First-principles data

With r²SCAN+rVV10, we obtain for I-42d CuGaSe2(110) on F-43m BP(110) a work of interfacial separation of 1.04 J/m2, a shortest nearest-neighbor distance across the interface of 2.06 angstrom and an interfacial dipole shift of -0.671 eV.